We ran B3LYP-D4/C-PCM on the second intermediate along the pathway by which H3PO4 breaks the In–Sb bond of In(OH)2(H2O)-SbH2 (a cluster representing InSb) in water (3 further explicit waters, etchant at 1 mol/L, a path on which the metal first binds the new group; at this point: with the bond whole and a new group other than water on the metal) and found that its distance between the central In and the leaving Sb is 2.961 Å. When TS1 for In–Sb cleavage by HCl in the InSb cluster model InCl2(H2O)-SbH2 in aqueous solution (3 further explicit waters, etchant at 1 mol/L, its parts already together, a path on which the metal first binds the new group; at this point: In-Cl forms) is calculated with B3LYP-D4/C-PCM, the distance between the central In and the leaving Sb is 2.784 Å, the unsigned wavenumber of the imaginary mode is 55 1/cm, the bond-forming In–Cl distance is 3.085 Å and the entering group–reaction centre–leaving group angle is 85 degrees.